Calculated properties

## aqueous SiF3-PH2, before any attack on the bond shown by the dash
ωB97M-V/SMD//B3LYP-D4 results
WBI(Si–P_leaving): 1
IAO charge on the central Si atom: 1.80 e
IAO charge on the leaving P: -0.12 e
HOMO energy level (E_HOMO): -10.393 eV
lowest unoccupied MO energy (orbital may be spatially diffuse): 0.797 eV